[r2SCAN] non-crystalline InGaZnO4 formed by cooling at 270 kelvin per picosecond, O atom (bonded to 1 In and 3 Zn; 3.98 Å from the defect) at an O vacancy holding one H (charge -1; as H on metal; the missing O was bonded to 2 In, 1 Ga and 1 Zn; nearest metals In at 1.9 Å, Ga at 1.9 Å, Zn at 2.0 Å, In at 2.7 Å and Ga at 3.6 Å) (remark: such values missed their lab check; a learned potential made the glass; it may ionize in a larger cell; metals trap two of the electrons, and in HSE06 such forms are almost never as stable as charge +1): ¹⁷O quadrupolar coupling constant C_Q = -2.78 MHz, EFG asymmetry parameter η = 0.51
[PBEsol] a single Si adatom on Cu(111) (remark: the same calculation in r2SCAN+rVV10 missed its lab check on barriers): adatom migration barrier for hopping in the most favourable direction = 0.060 eV
[r2SCAN-D4//PBE0-D3(BJ)] gas-phase reaction RuH2(CO)4 → Ru(CO)4 + H2 (remark: not checked against measurements): reaction enthalpy ΔHr at T = 298 K = 104.4 kJ mol⁻¹
[r2SCAN] wurtzite AlN (P63mc), interstitial Al, charge +3, atom: Al with 5 N at 1.82 to 2.15 Å and 5 Al at 2.39 to 2.50 Å, part of the defect: Al Bader charge q (ground state) = 2.39 e, Al Bader charge variation ΔQ with respect to the perfect lattice = -0.01 e
[PBEsol ΔSCF on r2SCAN+rVV10 geometries] bare (110)-oriented tungsten surface, Br atom (bonded to Hf, and to W of the surface; one of 2 alike) of intact adsorbed HfBr4, coverage 0.88 per nm² (remark: not checked against measurements; at best metastable, as a reacted form is lower): Br 3d5/2 core-electron binding energy shift (ΔCEBE) relative to Br bound to Hf in an isolated HfBr4 molecule once the adsorbate-free substrate's work function is added = -1.99 eV
[r2SCAN] a-In-Zn-O (cation ratio In:Zn = 1:1), O atom (bonded to 2 In and 2 Zn; 3.31 Å from the defect) at an O vacancy holding one H (charge +1; as H on metal; the missing O was bonded to 2 In and 1 Zn; nearest metals Zn at 1.9 Å, In at 1.9 Å, In at 2.1 Å, Zn at 3.4 Å and Zn at 3.5 Å) (remark: such values missed their lab check; a learned potential made the glass): ¹⁷O quadrupolar coupling constant C_Q = -2.46 MHz, EFG asymmetry parameter η = 0.87
[LAK on r2SCAN geometries] a-InGaZnO (In:Ga:Zn = 5:1:6), Zn atom (bonded to 5 O at 2.01 to 2.19 Å), defect-free, quenched sample 2 (remark: such values missed their lab check; a learned potential made the glass): ⁶⁷Zn NQCC (C_Q) = 10.5 MHz
[r2SCAN] rutile SnO2 (P4_2/mnm), copper on the tin site: net atomic charge of Cu from Bader analysis, defect charge state +1 = 1.57 e, net atomic charge of Cu from Bader analysis, defect charge state 0 = 1.56 e, net atomic charge of Cu from Bader analysis, defect charge state -1 = 1.54 e
[ωB97M-V//ωB97X-D3(BJ)] gas-phase ion-pair formation e⁻ + GaMe(NH2) → GaMe⁺ + NH2⁻ + e⁻ (remark: not checked against measurements): thermochemical onset at 0 K = 9.20 eV
[harmonic transition-state theory on rev-vdW-DF2] surface step cyclo[CH(SiCl)CHCHCHCH]* → (Cp)* + SiCl* on the Ru/Si-terminated CsCl-type RuSi(110) surface (remark: this method missed its lab check on barriers): lg(k_fwd/s⁻¹) at 200 °C = 5.1, lg(k_fwd/s⁻¹) at 300 °C = 6.5, lg(k_fwd/s⁻¹) at 400 °C = 7.5, log10 of the site-normalized backward rate constant in s⁻¹ at unit coverages, 300 °C = 10.0
[rev-vdW-DF2//r2SCAN+rVV10] amorphous Al2O3 with 7.2 F per nm², etch step *AlF2 + HCl(g) → *AlF2-Cl + H (on 1 O) (HCl splitting its H-Cl bond), at a site with one Al that starts bonded to F at 1.65, F at 1.72, O at 1.79 and O at 1.82 Å, 1.11 nm² cell (remark: not checked against measurements; one patch of a glass that a learned potential made; one site of one small amorphous model; other bonds change too; the surface is metastable, as it has a lower form): energy of the same dissociation (from the separated reactants to its lowest product found, which may be bonded otherwise than in the equation) = -1.45 eV
[DD-r2SCAN] diamond cubic Si, substitutional indium dopant next to a substitutional boron dopant, net spin 0 μB at charge 0 and 1 μB at charge -1 (remark: the spin is unsure; such values missed their lab check): free-to-bound emission linewidth at 0 K (electron capture in charge state 0) = 0.13 eV, FWHM at 0 K of the luminescence from hole capture by a centre of charge -1 = 0.08 eV
[harmonic transition-state theory on r2SCAN+rVV10//rev-vdW-DF2] the reaction ZrCp2* + H* → Zr(Cp)* + CpH* on Si-terminated ZrSi2(021) (axes c < a < b) (remark: the same calculation in rev-vdW-DF2 missed its lab check on barriers; the path may rise further; only an estimate, as no saddle converged): log₁₀(k1/s⁻¹), forward step, per site with θ = 1 for each adsorbed reactant, T = 200 °C = -7.1, log₁₀(k1/s⁻¹), forward step, per site with θ = 1 for each adsorbed reactant, T = 300 °C = -3.4, log₁₀(k1/s⁻¹), forward step, per site with θ = 1 for each adsorbed reactant, T = 400 °C = -0.8, log10 of the site-normalized backward rate constant in s⁻¹ at unit coverages, 300 °C = -4.3
[LAK on r2SCAN geometries] am-Ga2O3, H atom (neighbours Ga at 1.58 Å (which has 2 O); nearest O at 2.26 and 2.66 Å) at an O vacancy holding one H (charge 0; as H on metal; the missing O was bonded to 2 Ga; nearest metals Ga at 1.2 Å, Ga at 2.2 Å, Ga at 3.2 Å, Ga at 3.5 Å and Ga at 3.5 Å) (remark: a learned potential made the glass; this form is never the stable one in HSE06): integrated s spin density within the atom's PAW sphere = 0.075 electrons
[r2SCAN+rVV10] polar orthorhombic (Pca21) HfO2 with Al on 6.25% of the cation sites and V on 6.25% of the cation sites, stress-free, one quasi-random Hf28Al2V2O64 cell, single domain, axis 1 the long one and 3 along the polarization as counted from fluorite (remark: not checked against measurements): substrate-clamped piezoelectric response d33,f along c = -4.75 pm/V
[transition-state theory on HSE06-D3(BJ) on r2SCAN+rVV10 geometries] Ar/SiO2 (one atom on a pristine free-standing hexagonal bilayer) (remark: not checked against measurements; rough, by a factor of ten or more; no tunnelling): log₁₀ of the per-pore translocation rate in s⁻¹ from gas at 25 °C and 1 bar = -14.7, log₁₀ of the per-pore translocation rate in s⁻¹ from gas at 400 °C and 1 bar = -3.2
[scalar-relativistic LDA] neutral Si atom interacting with a neutral Mn atom in vacuum, lowest electronic state found, relative to the separate atoms (remark: not checked against measurements): energy relative to the separated atoms at R = 0.15 Å = 11823.0 eV, energy relative to the separated atoms at R = 0.2 Å = 6761.3 eV, energy relative to the separated atoms at R = 0.25 Å = 4314.7 eV, energy relative to the separated atoms at R = 0.3 Å = 2859.7 eV, energy relative to the separated atoms at R = 0.35 Å = 1930.1 eV, energy relative to the separated atoms at R = 0.4 Å = 1346.4 eV
[r2SCAN] polar orthorhombic (Pca21) HfO2 with Y on 6.25% of the cation sites and compensating vacancies on 1.56% of the O sites, (111) film at -3% biaxial strain, one quasi-random Hf30Y2O63 cell (remark: not checked against measurements): a lattice parameter = 5.187 Å, lattice constant b = 4.997 Å, lattice constant c = 5.056 Å
[PBE0-D3(BJ)//ωB97X-D3(BJ)] dissociative attachment process e + InHFCl → Cl⁻ + InHF in the gas phase (remark: not checked against measurements): thermochemical onset at 0 K = 0.32 eV
[HSE06] monoclinic (P21/c) HfO2 with La on 6.25% of the cation sites, Sc on 6.25% of the cation sites and compensating vacancies on 3.12% of the O sites, stress-free, one quasi-random Hf28La2Sc2O62 cell (remark: not checked against measurements): direction-averaged optical permittivity = 4.20
[rev-vdW-DF2] PtSi(111) surface (Pnma), outer planes as cut: Pt/Si/Pt/Si2 at depths of 0.0/0.8/1.1/1.2 Å, axes: 5.7 × 3.6 × 6.0 Å (remark: not checked against measurements): specific surface energy = 1.4 J/m^2
[ωB97M(2) with measured sublimation enthalpies] the reaction Rh(hfac)(CO)2(g) + 1/2 SiH4(g) → Rh(s) + 1/2 SiH3OC(CF3)(CHC(CF3)(O))(g) + 1/2 Hhfac(g) + 2 CO(g), Hhfac: hexafluoroacetylacetone (enol), hfac: hexafluoroacetylacetonate (remark: the same calculation in ωB97M-V missed its lab check): ΔHr at 298 K = 0.51 eV
[ωB97M-V//ωB97X-D3(BJ)] gaseous ScH(vinyl), name: hydrido(vinyl)scandium (remark: not checked against measurements): adiabatic ionization energy (AIE) = 6.06 eV
[CCSD(T)//ωB97X-D3(BJ)] the gas-phase dissociation SbH2Et → SbHEt + H (remark: not checked against measurements): BDE at 0 K = 2.80 eV
[optB88-vdW//rev-vdW-DF2] cyclo[C(CH3)(O)CHCHCHCHCH]* → CH3C(O)CHCHCHCHCH* on Mo(110) (remark: the same calculation in rev-vdW-DF2 missed its lab check): forward barrier Ea,fwd, referenced to the adsorbed reactant = 0.52 eV
[ωB97X-D3(BJ)] gaseous CoOF2, name: difluorooxocobalt: ZPVE = 0.190 eV
[HSE06] cubic GaAs, vacancy on the gallium sublattice, charge 0, spin 3/2, about C3v symmetry, nucleus: As with 3 Ga at 2.46 Å, with the most spin (remark: rough, as it's sensitive to the k-mesh): eQV_zz/h at the ⁷⁵As nucleus = 118 MHz, EFG asymmetry parameter η = 0.00
[harmonic transition-state theory on r2SCAN+rVV10//rev-vdW-DF2] MoNI2* dissociation to MoNI* and I* on the Mo/N termination of β-Mo2N(001) (remark: the same calculation in rev-vdW-DF2 missed its lab check on barriers; the saddle has no imaginary mode on a rigid slab): lg(k_fwd/s⁻¹) at 200 °C = 12.1, lg(k_fwd/s⁻¹) at 300 °C = 12.1, lg(k_fwd/s⁻¹) at 400 °C = 12.1, log10 of the site-normalized backward rate constant in s⁻¹ at unit coverages, 300 °C = 7.5
[r2SCAN+rVV10] Pt (111), bare, reaction HfCl4 → HfCl3* + Cl* at a full inhibitor layer of acetylacetone (enol) (bound by Hacac → C5H7O2* + ½ H2; 2.4 per nm²), 1.67 nm² cell: net Bader charge of the reacting Pt atom at the TS = 0.09 e, net Bader charge of the reacting Hf atom at the TS = 2.51 e, net Bader charge of the reacting Cl atom at the TS = -0.53 e
[binary-encounter-Bethe (BEB) theory on Hartree-Fock orbitals with an ωB97M-V threshold] gaseous GaHEt2, name: diethylhydridogallium (remark: not checked against measurements): Maxwell-averaged electron ionisation rate coefficient ⟨σv⟩ at Te = 2 eV = 3.6e-16 m³/s, Maxwell-averaged electron ionisation rate coefficient ⟨σv⟩ at Te = 3 eV = 2.9e-15 m³/s, Maxwell-averaged electron ionisation rate coefficient ⟨σv⟩ at Te = 5 eV = 1.9e-14 m³/s, Maxwell-averaged electron ionisation rate coefficient ⟨σv⟩ at Te = 10 eV = 1e-13 m³/s
[ωB97M-V//ωB97X-D3(BJ)] gas-phase dissociative electron attachment e⁻ + MoCp2(OH) → MoCp(OH)⁻ + Cp (remark: not checked against measurements): thermochemical onset at 0 K = 2.90 eV
[PBE0-D3(BJ)] gaseous TaHI4: electric dipole moment = 0.74 D, orbital energy of the HOMO = -7.25 eV, calculated HOMO-LUMO energy gap = 3.78 eV, zero-point vibrational energy = 26.8 kJ mol⁻¹, standard molar entropy S°_m(298 K) = 443 J/(mol K), harmonic frequency of the mode with the highest IR intensity = 214 cm⁻¹